Simulation summary

## Si-O bond-breaking step in wet etching of SiO₂ (modeled by the Si(OH)₃-OSiH₃ cluster) by liquid water, 1 further explicit water, in pure water, an alternative to the lowest path found, associative path
r2SCAN-D4/SMD//B3LYP-D4 results
remark: this method missed its lab check
Gibbs free energy barrier at 25 °C (largest rise from the reactants or any preceding minimum): 104.5 kJ mol⁻¹

## Si–N bond cleavage by aqueous NH₂O⁻ in the silicon nitride cluster model Si(OH)₃-NH₂, 3 additional explicit water molecules, 1 M etchant, associative pathway, not the lowest path found
LC-ωPBE-D3(BJ)/SMD//B3LYP-D4 results
remark: this method missed its lab check; ωB97M-V's Si-N barriers are far below those from measured etch rates
Gibbs free energy barrier at 25 °C (largest rise from the reactants or any preceding minimum): 61.2 kJ mol⁻¹

## the aqueous cleavage of the Si-O bond of SiF2-O in the ring SiF2O(SiH2O)2 (a cluster model of strained SiO2) by HF2⁻, 3 further explicit waters, etchant at 1 mol/L, a second alternative to the lowest path found, associative path
PBE0-D3(BJ)/SMD//B3LYP-D4 results
remark: this method missed its lab check
Gibbs free energy barrier at 25 °C (largest rise from the reactants or any preceding minimum): 30.6 kJ mol⁻¹

## HF₂⁻-mediated Si–O bond scission in the SiO₂ model cluster Si(OH)₃-OSi(OH)₃ in water, explicit solvation by 2 further H2O, 1 mol dm⁻³ etchant, by an associative mechanism
ωB97M-V/SMD//B3LYP-D4 results
remark: this method missed its lab check
Gibbs free energy barrier at 25 °C (largest rise from the reactants or any preceding minimum): 42.7 kJ mol⁻¹
log10 of the Eyring rate constant per bond (s⁻¹) at 25 °C and 1 M etchant: 5.3
log k_2 (Eyring, per bond, k_2 in M⁻¹ s⁻¹, 25 °C, infinite dilution): 7.1